First-principles data

LDA (VWN) gives LaPdSi in P-6m2 (uniaxially strained by +2.4% along [1-100]) a density of states within about 0.2 eV of the Fermi energy of 0.811 states/eV per atom and an average band velocity magnitude at EF of 3.549 10⁵ m/s. DFT-PBEsol predicts that ordered Sn₀.₁Ge₀.₃Si₀.₆ in Imm2 has an atomic volume of 22.0 Å3/atom.